Simulation summary

crystal & system & method & Ru-C bond length in the transition state (breaking bond) [Å] & imaginary frequency of the transition state (magnitude, rigid slab) [cm-1] & net atomic Bader charges summed over the adsorbate in the transition state [e] & ZPE correction to E$_{a}$,fwd [eV] \\
\hline
reaction Ru(acac)2(CO)2* → Ru(acac)2(CO)* + CO* on Ru(10-15) precovered with 5.9 CO per nm² & 1.69 nm² cell, acac: acetylacetonate & rev-vdW-DF2 & 2.64 & 46 & -0.37 & -0.01 \\